First-principles data

We ran TM on CdPb₄S₅ (I4/m) and found that its reciprocal of the direction-averaged inverse hole effective mass is 0.384 mₑ.
When BeCdZnTe3 (P3m1) is calculated with r²SCAN, the reciprocal of the direction-averaged inverse hole effective mass is 0.300 mₑ.
When GaIn₂AlTeSeS₂ (Pm) is calculated with AM05, the reciprocal of the direction-averaged inverse hole effective mass is 0.585 mₑ.
We ran r²SCAN+D3(BJ) on ZrCu₂S₃ (P2₁/m) (remark: doubtful) and found that its reciprocal of the direction-averaged inverse hole effective mass is 1.012 mₑ.
When a sheet of SnZnS2 (Cm) (2 layers) is calculated with r²SCAN+D3(BJ)-ATM+SOC, the reciprocal of the direction-averaged inverse hole effective mass is 1.626 mₑ.
When Ge5Si (P21) is calculated with r²SCAN, the reciprocal of the direction-averaged inverse hole effective mass is 0.287 mₑ.
We ran PBEsol on Ba3La3AsP2Se3 (Cm) and found that its reciprocal of the direction-averaged inverse hole effective mass is 0.516 mₑ, its polycrystalline shear modulus in the Voigt-Reuss-Hill approximation is 31.29 GPa, its aggregate Young's modulus Y (VRH) is 78.74 GPa, its maximum zone-centre vibrational frequency of the computational cell is 221.2 1/cm, its energy relative to the composition-weighted average of BaLaPSe and BaLaAsSe in their R3m forms is 0.642 meV/atom and its VRH Poisson's ratio is 0.258.
We ran revTPSS on Na4Al2Sc2Te3Se5 (Cm) and found that its reciprocal of the direction-averaged inverse hole effective mass is 0.414 mₑ.